First-principles data

Task: estimate the r2SCAN meta-GGA result for Eu3(BO3)2 (C2/c).
Answer: site magnetic moment (max.) 6.74 μ_B, magnetic polarization J 1.65 T and magnetic energy difference ΔE = E_other − EFM (lowest-energy other order) 5 meV per magnetic atom

Task: estimate the r2SCAN meta-GGA result for η-Mo3Ni3C (remark: the magnetic order is undecided).
Answer: site magnetic moment (max.) 0.20 μ_B, magnetic polarization J 0.10 T, absolute value of the spin polarization at EF 15 % and magnetic energy difference ΔE = E_other − EFM (lowest-energy other order) 1 meV per magnetic atom

Task: estimate the r2SCAN meta-GGA result for Cr3Ni (Cmmm, No. 65).
Answer: site magnetic moment (max.) 2.49 μ_B, magnetic polarization J 0.00 T, absolute value of the spin polarization at EF 0.00 % and magnetic energy difference ΔE = E_other − EFM (lowest-energy other order) -264 meV per magnetic atom

Task: estimate the r2SCAN meta-GGA result for G-phase Cr6Ni16Si7.
Answer: site magnetic moment (max.) 3.31 μ_B, magnetic polarization J 0.29 T, absolute value of the spin polarization at EF 13 % and magnetic energy difference ΔE = E_other − EFM (lowest-energy other order) -212 meV per magnetic atom

Task: estimate the r2SCAN meta-GGA result for Y8CrNi8Bi7 (F-43m, No. 216).
Answer: site magnetic moment (max.) 3.65 μ_B, magnetic polarization J 0.00 T, absolute value of the spin polarization at EF 0.00 % and magnetic energy difference ΔE = E_other − EFM (lowest-energy other order) -65 meV per magnetic atom

Task: estimate the r2SCAN meta-GGA result for U3Co2Ni4 (Cmcm, No. 63) (remark: the magnetic order is undecided).
Answer: site magnetic moment (max.) 1.45 μ_B, magnetic polarization J 0.00 T, absolute value of the spin polarization at EF 0.00 % and magnetic energy difference ΔE = E_other − EFM (lowest-energy other order) -25 meV per magnetic atom

Task: estimate the r2SCAN meta-GGA result for Co8Ni (I4/mmm, No. 139).
Answer: site magnetic moment (max.) 1.97 μ_B, magnetic polarization J 1.87 T, absolute value of the spin polarization at EF 62 % and magnetic energy difference ΔE = E_other − EFM (lowest-energy other order) 202 meV per magnetic atom

Q: What does PBE0 give for Zr7Re(P2O7)8 (P-1, No. 2) (remark: the magnetic order is undecided)?
A: The site magnetic moment (max.) is 1.48 μ_B and the magnetic polarization J is 0.03 T.

Task: estimate the HSE06 hybrid DFT result for ZnMnF6 (R-3, No. 148) (remark: the magnetic order is undecided).
Answer: site magnetic moment (max.) 2.51 μ_B, magnetic polarization J 0.35 T and magnetic energy difference ΔE = E_other − EFM (lowest-energy other order) 0.0 meV per magnetic atom
Experiment gives it a saturation moment per atom of 0.359 μB (LiSbF6 type, 4.2 K, magnetization vs 1/H).

Task: estimate the r2SCAN meta-GGA result for URhGa5 (P4/mmm).
Answer: site magnetic moment (max.) 2.21 μ_B, magnetic polarization J 0.00 T, absolute value of the spin polarization at EF 0.00 % and magnetic energy difference ΔE = E_other − EFM (lowest-energy other order) -95 meV per magnetic atom

Q: What does r²SCAN+rVV10 give for Hg8Cd3PtTe8S4 (Cm, No. 8)?
A: The site magnetic moment (max.) is 0.53 μ_B, the magnetic polarization J is 0.00 T and the magnetic energy difference ΔE = E_other − EFM (lowest-energy other order) is -36 meV per magnetic atom.

Task: estimate the r2SCAN meta-GGA result for HfTi2P (P42/n, No. 86).
Answer: site magnetic moment (max.) 0.46 μ_B, magnetic polarization J 0.00 T, absolute value of the spin polarization at EF 0.00 % and magnetic energy difference ΔE = E_other − EFM (lowest-energy other order) -13 meV per magnetic atom

Q: What does r²SCAN+U give for VO2(M1)?
A: The site magnetic moment (max.) is 0.82 μ_B, the magnetic polarization J is 0.39 T and the magnetic energy difference ΔE = E_other − EFM (lowest-energy other order) is 17 meV per magnetic atom.

Q: What does HSEsol give for Cs7SrPd4I24 (Fmm2, No. 42)?
A: The site magnetic moment (max.) is 0.16 μ_B and the magnetic polarization J is 0.01 T.

Task: estimate the r2SCAN meta-GGA result for Sr23Zr4TiO32 (Cmmm, No. 65).
Answer: site magnetic moment (max.) 1.37 μ_B, magnetic polarization J 0.00 T and magnetic energy difference ΔE = E_other − EFM (lowest-energy other order) -1 meV per magnetic atom

Task: estimate the r2SCAN meta-GGA result for LaFe4Al8 (I4/mmm).
Answer: site magnetic moment (max.) 2.22 μ_B, magnetic polarization J 0.00 T, absolute value of the spin polarization at EF 0.00 % and magnetic energy difference ΔE = E_other − EFM (lowest-energy other order) -6 meV per magnetic atom

Task: estimate the r²SCAN+rVV10 result for NiSn15Te16 (R3m) (remark: the magnetic order is undecided).
Answer: site magnetic moment (max.) 1.24 μ_B, magnetic polarization J 0.00 T, absolute value of the spin polarization at EF 0.00 % and magnetic energy difference ΔE = E_other − EFM (lowest-energy other order) -2 meV per magnetic atom

Q: What does r2SCAN meta-GGA give for UFeSi (Pnma, No. 62) (remark: the magnetic order is undecided)?
A: The site magnetic moment (max.) is 2.05 μ_B, the magnetic polarization J is 0.12 T and the absolute value of the spin polarization at EF is 12 %.

Q: What does r2SCAN meta-GGA give for Fe2Co2Ge (R-3m, No. 166)?
A: The site magnetic moment (max.) is 2.85 μ_B, the magnetic polarization J is 1.72 T, the absolute value of the spin polarization at EF is 24 % and the magnetic energy difference ΔE = E_other − EFM (lowest-energy other order) is 133 meV per magnetic atom.

Task: estimate the r²SCAN0 result for Sr16SbSi7O32 (P1) (remark: the magnetic order is undecided).
Answer: site magnetic moment (max.) 0.18 μ_B and magnetic polarization J 0.01 T

Q: What does r2SCAN meta-GGA give for FeCo4Ga (C2/m, No. 12)?
A: The site magnetic moment (max.) is 3.01 μ_B, the magnetic polarization J is 1.68 T, the absolute value of the spin polarization at EF is 57 % and the magnetic energy difference ΔE = E_other − EFM (lowest-energy other order) is 51 meV per magnetic atom.

Task: estimate the r²SCAN+rVV10 result for Hg7Cd24NbTe32 (Cm, No. 8) (remark: the magnetic order is undecided).
Answer: site magnetic moment (max.) 1.76 μ_B, magnetic polarization J 0.02 T, absolute value of the spin polarization at EF 75 % and magnetic energy difference ΔE = E_other − EFM (lowest-energy other order) -1 meV per magnetic atom

Task: estimate the r²SCAN+U result for Ba16Mn7VO32 (C2/m).
Answer: site magnetic moment (max.) 3.16 μ_B, magnetic polarization J 0.00 T and magnetic energy difference ΔE = E_other − EFM (lowest-energy other order) -4 meV per magnetic atom

Task: estimate the r2SCAN meta-GGA result for KNa2GdBr6 (R3) (remark: the magnetic order is undecided).
Answer: site magnetic moment (max.) 6.97 μ_B, magnetic polarization J 0.24 T and magnetic energy difference ΔE = E_other − EFM (lowest-energy other order) 0.0 meV per magnetic atom